First-principles data

Sr2TiRuO6 (space group P4/mmm, tetragonal) by PBE => volume per atom 12.2 A^3/atom